Simulation summary

Calculations on Si migration by the vacancy mechanism in C (space group Fd-3m) (path: the lowest for long-range travel, on C's site, paired with a vacancy of C, charge -2) with PBEsol (remark: the same calculation in r2SCAN missed its lab check) yield a migration volume (positive if pressure raises the barrier) of 3.2 Å³, a dE_m/dε for in-plane biaxial strain, (001) plane (ε > 0 in tension, min. over orientations) of -288 meV/%, a dE_m/dε for in-plane biaxial strain, (001) plane (ε > 0 in tension, max. over orientations) of -5 meV/%, a (∂Em/∂ε)_min over orientations, uniaxial stress along [110], tension positive of -288 meV/% and a largest (most positive) strain coefficient of the migration energy among orientations, under uniaxial tension along [110] of 282 meV/%.
Calculations on LaZnSn (space group P63/mmc) (r2SCAN structure) with PBEsol yield a resistivity–mean free path product for transport along a, constant-λ approximation of 56.6 ×10⁻¹⁶ Ω m², a c-axis ρ₀λ figure of merit in the constant-mean-free-path approximation of 97.2 ×10⁻¹⁶ Ω m² and a ρλ product (constant mean free path, from the direction-averaged conductivity) of 65.8 ×10⁻¹⁶ Ω m².
Calculations on an O atom (bonded to 3 In and 1 Zn; to 2 In and 1 Zn without the defect; 3.86 Å from the defect) at an O vacancy (charge 0; the missing O was bonded to 2 Ga and 1 Zn; nearest metals In at 2.1 Å, Zn at 2.1 Å, Ga at 2.2 Å, Ga at 2.9 Å and In at 3.2 Å) in InGaZnO₄ in the amorphous state with LAK on r2SCAN geometries (remark: such values missed their lab check; a learned potential made the glass) yield a ¹⁷O NMR quadrupolar coupling parameter C_Q of -2.38 MHz.
Calculations on an isolated pair of neutral Te and W atoms (lowest electronic state found, classical scattering by the repulsive part of the potential, W striking Te at rest, by laboratory energy) with scalar-relativistic r2SCAN (remark: not checked against measurements) yield a nuclear stopping cross-section Sn(E) at E = 244 eV of 680 eV Å², a nuclear stopping cross-section Sn(E) at E = 732 eV of 1310 eV Å², a nuclear stopping cross-section Sn(E) at E = 2441 eV of 2490 eV Å² and a nuclear stopping cross-section Sn(E) at E = 7322 eV of 4210 eV Å².
Calculations on the reaction Si(nBu)(OH)3 → C4H11O3Si* + H* (by O-H scission; Si(nBu)(OH)3 = butyltrihydroxysilane) on amorphous HfO₂ with 6.7 OH/nm² (in-plane cell area 1.19 nm²) with rev-vdW-DF2//r2SCAN+rVV10 (remark: not checked against measurements; one patch of a glass that a learned potential made; other bonds change too; the product is barely a minimum) yield a ΔE_rxn (separated reactants → adsorbed products) of -1.41 eV.
Calculations on CH adsorbed on Si-terminated MnP-type RhSi(011) (axes b < a < c) with rev-vdW-DF2 (remark: this method missed its lab check) yield an energy of formation from CH₄(g) and H₂(g) of 1.97 eV.
Calculations on SiH₂* dissociation to SiH* + H* on the NiSi(111) surface exposing both Ni and Si with r2SCAN+rVV10//rev-vdW-DF2 (remark: not checked against measurements) yield an energy change of the surface reaction, each species adsorbed on its own of -1.16 eV.
With PBEsol ΔSCF on HSE06 geometries, we obtain for an O atom (bonded to 3 Al at 1.76 to 1.85 Å; 4.7 Å into the amorphous Al2O3 from the interface) in a stack of o-Hf₀.₅Zr₀.₅O₂(100) on a-Al₂O₃ (remark: atoms' shifts narrowly missed their lab check; one small model of the interface; the alloy is an ordered stand-in; includes this model's interface dipole) a ΔEB(O 1s) relative to the average in the orthorhombic Hf₀.₅Zr₀.₅O₂ interior of 1.40 eV, an initial-state part of the O 1s shift (relative to the mean line inside the orthorhombic Hf0.5Zr0.5O2) of 0.14 eV and a final-state (screening) part of the O 1s shift (relative to the mean line inside the orthorhombic Hf0.5Zr0.5O2) of 1.26 eV.
Calculations on the gas-phase reaction ZrF₄ + HI → ZrF₃I + HF with ωB97M-V//ωB97X-D3(BJ) yield a κ_Eck at 100 °C for the highest-lying TS of 1, a κ_Eck at 200 °C for the highest-lying TS of 1, a κ_Eck at 300 °C for the highest-lying TS of 1 and a κ_Eck at 400 °C for the highest-lying TS of 1.
With r2SCAN+rVV10, we obtain for lone W atom on a substrate-free h-BN monolayer having a divacancy (saddle-point geometry for through-sheet diffusion) a structural deformation energy of the sheet of 2.19 eV.
With r2SCAN+rVV10, we obtain for the band of the O-H stretch of weakly hydrogen-bonded OH bonded to Si (2 modes per cell) at the reacting site after the step O-H* + O-MoCl4* → (O)2MoCl3* + HCl (earlier: MoCl5 binds at O-H and loses Cl as HCl) on amorphous SiO₂ with 4.1 OH/nm² (1.5 nm² per periodic cell) (remark: such values missed their lab check in r2SCAN+rVV10; one small patch, and a learned potential made the glass; the product may have lower forms) a harmonic vibrational frequency (intensity-weighted average) of 3700 cm-1 and a harmonic vibrational frequency upon H-to-D isotopic substitution of 2697 cm-1.
Calculations on a C atom (bonded to 2 C and N) of intact adsorbed aniline on pristine AlN(101̄0) (surface coverage 1.08 nm⁻²) with r2SCAN on r2SCAN+rVV10 geometries (remark: less sure, as electrons probably drifted into a level that the hole pulls down) yield a Bader atomic charge q(C) in the core-hole final state, hole charge counted of -0.89 e and an increase in the adsorbate's Bader electron population with the core hole (an overestimate of the charge transfer) of 0.24.
With HSE06, we obtain for In on Ga's site next to a vacancy of Ga in β-Ga2O3 (space group C2/m) (in its lowest form at each charge) (remark: not checked against measurements) a charge-state -2 relaxation volume, Fermi level pinned to the valence band edge of 8.6 Å³ and a relaxation volume in charge state -2 with the Fermi level at the conduction band minimum of -6.2 Å³.
Calculations on LuNiSi2 (space group Cmcm) (r2SCAN structure, axes a < c < b) with PBEsol + Boltzmann transport with a constant mean free path (remark: the same calculation in r2SCAN missed its lab check; a component's sign depends on the scattering that is assumed) yield an ordinary RH at 295 K (H ∥ a, low-field limit, negative if electron-like) of 3.07 ×10⁻¹⁰ m³/C, a normal Hall coefficient at 295 K (low field along b, negative for n-type conduction) of 0.652 ×10⁻¹⁰ m³/C, an initial slope dρ_H/dB of the ordinary Hall resistivity at 295 K for B ∥ c (negative if electron-like) of 0.610 ×10⁻¹⁰ m³/C and a 295 K ordinary Hall coeff. (low field, avg. over directions, − for electrons, + for holes) of 1.44 ×10⁻¹⁰ m³/C.
Calculations on the reaction [C4H9O3P]H* + Hf(MeCp)2Me(OMe) → [C4H9O3P]Hf(MeCp)2(OMe)* + CH4 (Hf(MeCp)2Me(OMe) = methoxo(methyl)bis(methylcyclopentadienyl)hafnium) at a full inhibitor layer of butylphosphonic acid (bound by BuPO3H2 → PC4H10O3* + ½ H2; 5.4 per nm²), less one molecule per cell, on clean (111) facet of Cu (surface cell area 1.48 nm², p = 10 Pa) with transition-state theory on optB88-vdW//r2SCAN+rVV10 (remark: not checked against measurements; the reference layer relaxed to a lower form; with estimated vibrations) yield a kB T² d ln k/dT for the reaction from the adsorbed state at 250 °C of 2.25 eV, a log10 of the rate constant from the adsorbed state in s⁻¹ at 250 °C of -10.1, a log10(k_rev/s⁻¹) at 250 °C of 5.1 and a base-10 logarithm of the reactive sticking coefficient, 250 °C of -22.1.
Calculations on the reaction RuCp2* → Ru(cyclo[CCHCHCHCH])(Cp)* + H* on Ru(0001) precovered with 10.1 O per nm² (slab cell with a surface area of 1.59 nm²) with rev-vdW-DF2 (remark: the barrier may be too low, as DFT didn't follow the whole path) yield a breaking C-H bond distance at the TS of 1.70 Å, a ν‡ (magnitude of the imaginary frequency, fixed slab) of 317 cm-1, a net Bader charge of the adsorbate at the transition state of 0.44 e and a change in forward activation energy on including zero-point energy of -0.11 eV.